Q: What does DFT-r2SCAN give for Co5NbTe4 [Cm]?
A: The formation energy from the elements is -0.02 eV/atom.